Calculated properties

Formula & Symmetry & Functional & Remark & Excess enthalpy over a mechanical mixture of Pmc21 Ag$_4$AlGa and Pmc21 Pt$_4$AlGa [meV/atom] \\
\hline
AgAlGaPt$_3$ & Pmc2$_1$, #26 & HSE06 & doubtful: it includes the strain energy of another functional's geometry & -63.83 \\
Ag$_2$AlGaPt$_2$ & Pm, #6 & HSE06 & doubtful: it includes the strain energy of another functional's geometry & -86.76 \\